When the reaction CH3O* → CH3* + O* on Si-terminated C54-TiSi2(111) is calculated with r2SCAN+rVV10//rev-vdW-DF2 (remark: the same calculation in rev-vdW-DF2 missed its lab check), the activation barrier from the adsorbed reactant is 1.47 eV.
When the formation of AlBr₂* and N(CH₃)₂* from Al(N(CH₃)₂)Br₂* on the Al₃Ti(110) surface terminated by aluminum is calculated with rev-vdW-DF2 (remark: this method missed its lab check), the activation barrier from the adsorbed reactant is 0.89 eV and the energy of the transition state relative to the gas-phase reactant is -1.68 eV.
When CHC* → CH* + C* on Ru(101̄5) is calculated with r2SCAN+rVV10//rev-vdW-DF2 (remark: the same calculation in rev-vdW-DF2 missed its lab check), the activation barrier from the adsorbed reactant is 1.33 eV.
When CCHCHCCHO* dissociation into CCHCHC* and HCO* on Ir(111) is calculated with r2SCAN+rVV10//rev-vdW-DF2 (remark: the same calculation in rev-vdW-DF2 missed its lab check), the activation barrier from the adsorbed reactant is 0.61 eV.
When the surface dissociation step AlCl₂I* + * → AlCl₂* + I* on Al/Ir-terminated IrAl(110) is calculated with r2SCAN+rVV10//rev-vdW-DF2 (remark: the same calculation in rev-vdW-DF2 missed its lab check; the top lies below the separated reactants or products), the activation barrier from the adsorbed reactant is -0.01 eV and the energy of the transition state relative to the gas-phase reactant is -3.04 eV.
We ran RPBE//rev-vdW-DF2 on the reaction Rh(acac)(cod)* → Rh(CH3C(O)CHC(CH2)O)(cod)* + H* on Rh(111) precovered with 0.6 acac per nm² (1.57 nm² cell, acac: acetylacetonate, cod: 1,5-cyclooctadiene) (remark: the reactant is unbound in this method, so this means little) and found that its activation barrier from the adsorbed reactant is 0.55 eV.
When the reaction MoH2Cp2* → MoHCp2* + H* on Mo/N-terminated β-Mo2N(001) is calculated with RPBE//rev-vdW-DF2 (remark: it probably has a faster way to split), the activation barrier from the adsorbed reactant is 0.52 eV and the energy of the transition state relative to the gas-phase reactant is -0.79 eV.
We ran optB88-vdW//rev-vdW-DF2 on the surface dissociation step CH₂CHCC* + * → CHCHCC* + H* on Al/Co-terminated CoAl(110) (remark: the same calculation in rev-vdW-DF2 missed its lab check) and found that its activation barrier from the adsorbed reactant is 0.21 eV.
When Ru(CH₃C(CH₂)CH₃)Cl₃* dissociation to RuCl₃* and CH₃C(CH₂)CH₃* on Al-terminated RuAl(100) is calculated with rev-vdW-DF2 (remark: this method missed its lab check; only an estimate, as no saddle converged), the activation barrier from the adsorbed reactant is 1.20 eV.
We ran optB88-vdW//rev-vdW-DF2 on the reaction CHCCHCHCHC* → CHCCH* + CHCHC* on Si-terminated IrSi(011) (axes b < a < c) (remark: the same calculation in rev-vdW-DF2 missed its lab check) and found that its activation barrier from the adsorbed reactant is 1.32 eV.
When the loss of one F atom from adsorbed SiHF₃ to the Mo(110) surface, leaving SiHF₂* and F* is calculated with r2SCAN+rVV10//rev-vdW-DF2 (remark: the same calculation in rev-vdW-DF2 missed its lab check; the path may rise further; it probably has a faster way to split; only an estimate, as no saddle converged), the activation barrier from the adsorbed reactant is 0.15 eV and the energy of the transition state relative to the gas-phase reactant is -0.19 eV.
When SiCl₃N(C(CH₃)(NCH(CH₃)₂))(CH(CH₃)₂)* → iPr-amd* + SiCl₃* on the Si-terminated CoSi₂(111) surface (iPr-amd: N,N'-diisopropylacetamidinate) is calculated with RPBE//rev-vdW-DF2 (remark: a lower, chelated state may have been missed; a lower path, on which other bonds change too, may exist; the reactant is unbound in this method, so this means little), the activation barrier from the adsorbed reactant is 3.00 eV.
We ran optB88-vdW//rev-vdW-DF2 on the reaction Cu(cod)* → Cu(cyclo[CCH2CH2CHCHCH2CH2CH])* + H* on Al-terminated θ-CuAl2(001) (cod: 1,5-cyclooctadiene) (remark: the same calculation in rev-vdW-DF2 missed its lab check) and found that its activation barrier from the adsorbed reactant is 1.07 eV.
When Rh(CO)₂* dissociation into Rh(CO)* and CO* on the Al/Rh-terminated RhAl(110) surface is calculated with rev-vdW-DF2 (remark: this method missed its lab check), the activation barrier from the adsorbed reactant is 0.65 eV.
When the loss of one H atom from adsorbed AlH₃ to the Cu(111) surface, leaving AlH₂* and H* is calculated with optB88-vdW//rev-vdW-DF2 (remark: the same calculation in rev-vdW-DF2 missed its lab check), the activation barrier from the adsorbed reactant is 0.08 eV and the energy of the transition state relative to the gas-phase reactant is -1.61 eV.
We ran RPBE//rev-vdW-DF2 on SiCl₃* → SiCl₂* + Cl* on the Si-terminated NiSi₂(111) surface and found that its activation barrier from the adsorbed reactant is 1.05 eV.